## Al2CS in R3m, -2.4% biaxial strain in the (0001) plane
PBE+D3 results
mean electron effective mass: 0.33 m_e

## Zn2SnO4 in Pbam, +1% biaxial strain in the (001) plane, other dimensions held
PET-OMAD-S (machine-learned potential) results
energy relative to the unstrained cell: 2.423 meV/atom
mean in-plane stress, positive in tension: 3.282 GPa

## BaReH9 in P6_3/mmc
PBE results
lowest optical phonon at the zone centre (negative if imaginary): 54.66 cm⁻¹
mean electronic relative permittivity: 3.721

## BaMoSb2 in I4/mmm
PBE results
computed band gap: 0.00 eV

## Li2AuP in P6_3/mmc, -1.2% biaxial strain in the (0001) plane
PBE results
density of states within about 0.2 eV of the Fermi level: 0.081 states/eV per atom

## NaLiGa2Se4 in C222_1
r2SCAN results
formation energy: -0.99 eV/atom

## SnReSTe3 in P3m1, at 2 GPa
r2SCAN+D3(BJ) results
lattice constant a: 3.527 Å
lattice constant c: 13.84 Å
density: 8.018 g/cm³
mean distance to the nearest neighbour: 2.784 Å
mean distance from the Sn site to its 3 nearest neighbours: 2.571 Å

## Pb5STe4 in I4/mmm, +0.75% biaxial strain in the (001) plane
PBE results
remark: doubtful
hole mass (harmonic mean over directions): 0.146 m_e

## CuZr in Cmcm
LDA results
density of states within about 0.2 eV of the Fermi level: 1.008 states/eV per atom
mean Fermi velocity: 2.268 10⁵ m/s

## CePbGa2O6 in R32, -1.5% uniaxial strain along [0001]
PBE results
lattice constant a: 5.601 Å
lattice constant c: 13.26 Å
density: 8.059 g/cm³
mean distance to the nearest neighbour: 2.072 Å
shortest distance from Ga to its first shell of neighbours: 1.978 Å
longest distance from Ga to its first shell of neighbours: 2.049 Å

## HfZrO4 in I4_1md
PBEsol results
computed band gap: 3.75 eV

## Sb6SSe4Te4, nanosheet
r2SCAN results
remark: doubtful
ionization energy: 5.44 eV

## RuPt2 in P-3m1
PBE results
density of states within about 0.2 eV of the Fermi level: 1.343 states/eV per atom
mean Fermi velocity: 4.020 10⁵ m/s

## AlCl3 in C2/m, +2% biaxial strain in the (001) plane
PBE+D3(BJ) results
lowest optical phonon at the zone centre (negative if imaginary): 109.0 cm⁻¹
mean electronic relative permittivity: 3.065

## PbZnSTe in P4/mmm, at 0.5 GPa
r2SCAN results
computed band gap: 0.00 eV

## HgGa2As2 in Cmmm
PBE+D3 results
computed band gap: 0.00 eV